DFT results

With DFT (LDA), we obtain for the (001) surface of FeAsS (P21/c) (5.2 Å film) (remark: doubtful) a surface energy γ of 1.36 J m⁻².
With DFT-PBEsol, we obtain for the (100) C5 Ta4 Zr1 surface (C2/m) (slab thickness = 13.7 Å) a surface energy γ of 3.86 J m⁻².
With DFT-PBEsol, we obtain for the (100) Ca1 Li2 O4 Si1 surface (I4̄2m) (slab thickness = 12.6 Å) a surface energy γ of 1.07 J m⁻².
Calculations on the (112̄0) Co1 Pt1 Si4 surface (R3̄m) (slab thickness = 3.9 Å) with r2SCAN+rVV10 yield a surface energy γ of 1.71 J m⁻².
Calculations on the (001) surface of TaW6 (C2/m) (7.0 Å film) with DFT-r2SCAN (remark: doubtful: it includes the strain energy of another functional's geometry) yield a surface energy γ of 4.07 J m⁻².
Calculations on the (010) Al1 As1 Ga2 P2 surface (Imm2) (slab thickness = 3.9 Å) with DFT-PBE (remark: doubtful: it includes the strain energy of another functional's geometry) yield a surface energy γ of 0.58 J m⁻².
With LAK, we obtain for the (112̄0) wurtzite AlSb surface (P6₃mc) (slab thickness = 8.7 Å) (remark: doubtful: it includes the strain energy of another functional's geometry) a surface energy γ of 0.60 J m⁻².
Calculations on the (100) Ir1 Ni1 Si2 surface (Pmn2₁) (slab thickness = 5.2 Å) with DFT (LDA) yield a surface energy γ of 2.51 J m⁻².
With DFT-PBE, we obtain for the (101̄0) Cd1 Mg1 Se2 surface (P6₃mc) (slab thickness = 7.5 Å) a surface energy γ of 0.38 J m⁻².
Calculations on the (0001) Cd2 P2 Sr1 surface (P3̄m1) (slab thickness = 14.6 Å) with WC (remark: doubtful: it includes the strain energy of another functional's geometry) yield a surface energy γ of 0.55 J m⁻².
With MEAM (force field), we obtain for the (110) B2 FeCo surface (slab thickness = 5.9 Å) a surface energy γ of 2.49 J m⁻².
With PET-OMAD-S (machine-learned potential), we obtain for the (100) surface of SrHBr (P4/nmm) (6.3 Å film) a surface energy γ of 0.53 J m⁻².
Calculations on the (112̄0) CuPt-type InGaAs₂ surface (slab thickness = 4.2 Å) with DFT-PBE yield a surface energy γ of 0.36 J m⁻².
Calculations on the (110) surface of CuInAl (F-43m) (8.6 Å film) with PET-OMAD-S (machine-learned potential) yield a surface energy γ of 1.03 J m⁻².
With EAM (force field), we obtain for the (101) L10 NiFe surface (slab thickness = 12.3 Å) a surface energy γ of 1.54 J m⁻².
With EAM (force field), we obtain for the (100) Al1 Cu1 surface (C2/m) (slab thickness = 17.3 Å) a surface energy γ of 1.21 J m⁻².
With DFT-PBEsol, we obtain for the (111) Ag surface (Fm3̄m) (slab thickness = 9.4 Å) a surface energy γ of 1.00 J m⁻². In the lab, Ag (Fm-3m) shows a mean surface energy of 1.14 J/m².
Calculations on the (110) Cu1 Ni1 surface (Pm3̄m) (slab thickness = 11.8 Å) with EAM (force field) yield a surface energy γ of 2.39 J m⁻².
Calculations on the (110) chalcopyrite CuAlTe₂ surface (slab thickness = 4.3 Å) with PET-OMAD-S (machine-learned potential) yield a surface energy γ of 0.35 J m⁻².
With DFT-PBEsol, we obtain for the (100) Ni1 Pt1 Si2 surface (Pmn2₁) (slab thickness = 3.5 Å) a surface energy γ of 1.67 J m⁻².
Calculations on the (112̄0) Al1 Cu2 Ni1 surface (R3̄m) (slab thickness = 5.2 Å) with MACE-MPA-0 (machine-learned potential) yield a surface energy γ of 1.38 J m⁻².
With PET-OMat-S (machine-learned potential), we obtain for the (112̄0) C1 S1 Ti2 surface (P6₃/mmc) (slab thickness = 6.3 Å) a surface energy γ of 2.16 J m⁻².
Calculations on the (001) surface of MnP-type PdSi (Pnma) (6.2 Å film) with DFT-PBE yield a surface energy γ of 1.50 J m⁻².
With MACE-MPA-0 (machine-learned potential), we obtain for the (110) Co1 Fe2 Ni1 surface (Pmmm) (slab thickness = 4.0 Å) a surface energy γ of 1.97 J m⁻².
With rigid-ion Morse (force field), we obtain for the (112̄0) B4 MgO surface (slab thickness = 8.3 Å) a surface energy γ of 1.28 J m⁻². Experimentally, MgO (Fm-3m) has a mean surface energy of 1 J/m² (298 K, in vacuum).
Calculations on the (100) Nb1 O4 Ti1 surface (Cmmm) (slab thickness = 9.9 Å) with MACE-MPA-0 (machine-learned potential) yield a surface energy γ of 0.64 J m⁻².
Calculations on the (110) Co2 Fe3 Ni1 surface (P4/mmm) (slab thickness = 6.1 Å) with PET-OMat-S (machine-learned potential) yield a surface energy γ of 2.12 J m⁻².
Calculations on the (010) C1 Ge1 Si4 surface (Imm2) (slab thickness = 3.6 Å) with DFT-PBE (remark: doubtful: it includes the strain energy of another functional's geometry) yield a surface energy γ of 0.84 J m⁻².
With DFT-PBEsol, we obtain for the (101̄0) C1 Ge3 surface (P6₃mc) (slab thickness = 6.2 Å) (remark: doubtful: the reference from which the result counts may be unsound) a surface energy γ of 0.77 J m⁻².
Calculations on the (100) C4 Nb1 W3 surface (Imm2) (slab thickness = 4.4 Å) with PET-OMat-S (machine-learned potential) yield a surface energy γ of 3.36 J m⁻².
With DFT-PBEsol, we obtain for the (101̄0) Pt1 Se1 Te1 surface (P3̄m1) (slab thickness = 17.0 Å) a surface energy γ of 0.76 J m⁻².
With DFT-PBEsol, we obtain for the (110) Heusler LaCu₂In surface (slab thickness = 4.8 Å) a surface energy γ of 1.03 J m⁻².